First-principles data

Compound & Space group & System & Functional & Remark & Result \\
\hline
fluorine transfer from adsorbed TaF3 to the N-terminated ε-TaN(10-11) surface to form adsorbed TaF2 & - & - & harmonic transition-state theory on optB88-vdW//rev-vdW-DF2 & the same calculation in rev-vdW-DF2 missed its lab check on barriers & log10 of the forward rate constant in s⁻¹ at 200 °C 8.4; log10 of the forward rate constant in s⁻¹ at 300 °C 9.1; log10 of the forward rate constant in s⁻¹ at 400 °C 9.7; log10 k_b (s⁻¹ per site, unit coverages) at 300 °C 4.3; log10 γ at 300 °C, γ = reaction probability per gas-surface collision 0.0 \\
amorphous Ga2O3 & - & Ga atom (bonded to 4 O; 3.80 Å from the defect) at interstitial H (charge +1; as a hydroxyl; nearest metals Ga at 2.3 Å, Ga at 2.3 Å, Ga at 2.8 Å, Ga at 2.8 Å and Ga at 3.2 Å) & r2SCAN & not checked against measurements; a learned potential made the glass; without the cell's charged background, about 0.2 eV higher per unit of positive charge; with the core hole its sign may differ & initial-state contribution to the Ga 1s binding energy shift from the average over Ga atoms in the defect-free film 0.38 eV; initial-state Ga 1s core-level binding energy shift relative to the same atom in the defect-free structure 0.19 eV \\
InGaZnO4 in a low-density amorphous state at 5.24 g/cm³ & - & O atom (bonded to 1 In, 1 Ga and 1 Zn; 3.28 Å from the defect) at an O vacancy holding one H (charge -1; as H on metal; the missing O was bonded to 1 In and 2 Zn; nearest metals Zn at 1.9 Å, In at 2.4 Å, Zn at 2.8 Å, Ga at 3.2 Å and Ga at 3.4 Å) & r2SCAN & not checked against measurements; a learned potential made the glass; metals trap two of the electrons, and in HSE06 such forms are almost never as stable as charge +1; without the cell's charged background, about 0.2 eV higher per unit of positive charge; with the core hole its sign may differ & initial-state contribution to the O 1s binding energy shift from the average over O atoms in the defect-free film 0.11 eV; initial-state O 1s core-level binding energy shift relative to the same atom in the defect-free structure 0.23 eV \\
gas-phase ion-pair formation e⁻ + ZnMe → Zn⁺ + CH3⁻ + e⁻ & - & - & CCSD(T)//ωB97X-D3(BJ) & not checked against measurements & reaction threshold energy from thermochemistry at 0 K 9.99 eV \\
metallic silver (Ag) & Fm-3m, #225 & free-standing (100) nanofilm (thickness 3.08 nm), 15 atomic layers & PBEsol on rescaled r2SCAN geometries & not checked against measurements & formation energy per atom relative to the parent bulk crystal at 0 K 0.075 eV atom⁻¹; surface excess energy based on nominal area at 0 K 1.10 J/m^2 \\
dissociation of aqueous [WO2Cl2(H2O)2] into H⁺ and [WO2Cl2(OH)(H2O)]⁻ & - & - & ωB97M-V/SMD//B3LYP-D4 with no outer waters and a literature proton hydration energy & this method missed its lab check; the method's mean absolute error on like measurements is 4.1 log units & ionisation constant pKa at 25 °C -4.3; standard Gibbs free energy of reaction at 25 °C -24.5 kJ mol⁻¹ \\
cyclo-CH(CH2CH3)CH2CH2CH2CH2 adsorbed on the Co/Si-terminated CoSi2(110) surface & - & - & optB88-vdW//rev-vdW-DF2 & the same calculation in rev-vdW-DF2 missed its lab check on binding energies & harmonic ΔG_ads at 200 °C, 10 Pa 0.47 eV; harmonic ΔG_ads at 300 °C, 10 Pa 0.73 eV; harmonic ΔG_ads at 400 °C, 10 Pa 0.99 eV \\
hydroxylated m-ZrO2(-111) with 4.5 bridging OH/nm² & - & H2O adsorbed on a full inhibitor layer of butylphosphonic acid (bound by BuPO3H2 + OH* → PC4H10O3* + H2O; 4.5 per nm²), 1.33 nm² cell & transition-state theory on r2SCAN+rVV10 & this method missed its lab check on layers' densities and losses; the reference surface relaxed to a lower form & Arrhenius activation energy of molecular desorption at 250 °C 0.32 eV; log10(ν_des / s⁻¹) for desorption of the intact molecule at 250 °C 14.9; log10 of the rate constant for non-dissociative desorption in s⁻¹ at 150 °C 11.0; log10 of the rate constant for non-dissociative desorption in s⁻¹ at 250 °C 11.8; log10 of the rate constant for non-dissociative desorption in s⁻¹ at 350 °C 12.3; log10 of the rate constant for non-dissociative desorption in s⁻¹ at 450 °C 12.6 \\